Computed values

hexagonal NiRu3 (space group P-6m2) by GGA-PBEsol → lowest ω_opt(Γ) (< 0 if imaginary) 131.4 cm^-1
SrAg2S2 (space group P-3m1) by GGA-PBEsol → lowest ω_opt(Γ) (< 0 if imaginary) 63.88 cm^-1
Ir5CoAl4 (space group P4/mmm) by GGA-PBEsol → lowest ω_opt(Γ) (< 0 if imaginary) 65.62 cm^-1
orthorhombic Pd3Ta (space group Pmmn) by EAM (force field) → lowest ω_opt(Γ) (< 0 if imaginary) 10.60 cm^-1
TiNbMoCo (space group Imm2) by PET-OMat-S (machine-learned potential) → lowest ω_opt(Γ) (< 0 if imaginary) 133.8 cm^-1
tetragonal MoTi4N4 (space group I4/m) by GGA-PBEsol → lowest ω_opt(Γ) (< 0 if imaginary) 185.3 cm^-1
tetragonal Al4FeSc2Ge2 (space group I4/mmm) by PET-OMat-S (machine-learned potential) → lowest ω_opt(Γ) (< 0 if imaginary) 90.64 cm^-1
monoclinic Ag2ThNa2Se4 (space group C2/m) by GGA-PBEsol → lowest ω_opt(Γ) (< 0 if imaginary) 51.42 cm^-1